r2SCAN gives Co8Cu6Ni (#164) a heat of formation of 0.03 eV per atom. the study of a defect in HSE06 (with r²SCAN+rVV10's lattice and size correction) predicts that the point defect V_S in Al3InS4 (#194) has a depth of the defect donor level from the conduction band edge (HSE06 hybrid functional) of 2.00 eV, a HSE06 defect acceptor level above the VBM of 1.85 eV and a distance of the deepest V_S transition level from the closest band edge in HSE06 of 0.29 eV. HSE06 gives Co2ZnGa4Ge (P2) a calculated energy band gap of 0.00 eV. r2SCAN gives Co6Lu5Ni5 (#44) a modulus of rigidity (G) of 38 GPa and an E-modulus of 103 GPa. r2SCAN predicts that LiSrYMg3N4 (P21/m) has a magnetization M of 0.00 μB/atom. r2SCAN predicts that TaNi (Pmma) has a mass per unit volume of 14.14 g/cm³, a formation energy ΔEcp relative to the most competing phases of 147 meV/atom, a cohesive energy of the solid of 6.45 eV per atom and a DOS at the Fermi level of 0.75 per eV per atom. r2SCAN gives the (112) facet of AsCu2O4 (#141) a work function Φ of 5.50 eV. r2SCAN predicts that the (010) facet of AgBHg2S4 (#31) has an E_surf of 0.23 J/m². r²SCAN+U+rVV10 predicts that layered perovskite La2O10Rb2Ti3 has an atomic volume of 13.5 Å^3/atom. r2SCAN predicts that Ca5Ir2ICl (R3m) has a magnetization M of 0.00 μB/atom. In the lab, GeTe (R3m) shows an optical gap of 0.5 eV. HSE06 predicts that alpha-GeTe (#160) has a calculated energy band gap of 0.80 eV. r2SCAN predicts that Ba3O5 (#139) has an atomic volume of 18.1 Å^3/atom. the study of a defect (r²SCAN+rVV10, against HSE06's band edges) predicts that the point defect Al_Si in Be2Br4S2Si (#72) has a defect formation energy E_f (EF at midgap, most favorable chemical potentials) of 0.79 eV. r²SCAN+rVV10 gives AgBaFTe (#129) a mass per unit volume of 6.65 g/cm³, a formation energy ΔEcp relative to the most competing phases of -57 meV/atom and a cohesive energy of the solid of 4.41 eV per atom. r²SCAN+rVV10 predicts that Bi10Se3 (#166) has a mass per unit volume of 8.94 g/cm³, a formation energy ΔEcp relative to the most competing phases of 14 meV/atom, a cohesive energy of the solid of 2.74 eV per atom and a DOS at the Fermi level of 0.10 per eV per atom. r²SCAN+DMFT at 600 K with a fixed double counting gives NiPd3 (#123) (double counting: fixed, kelvin: 600) a smaller of the magnetic-ion shares of the valence and conduction band edge states in DMFT, taken as 0 when no gap exists or a wide band sets it of 0.00 %.